DFT results

## Ir3InGa2 (space group P-3m1)
r2SCAN meta-GGA results
bulk modulus B: 208 GPa

## trigonal Mg₂Al₂Po₅ (space group P-3m1), (0001)-oriented surface
r2SCAN+rVV10 results
semilocal EA: 4.10 eV
ionization potential (semilocal DFT): 4.23 eV

## tetragonal Y₃Si₆N₁₁ (space group P4bm)
r2SCAN+rVV10 results
E_form: -1.59 eV atom⁻¹

## triclinic Ag₂HgSnSeS₃ (space group P1)
G0W0 with spin-orbit coupling results
calculated band-gap energy: 1.06 eV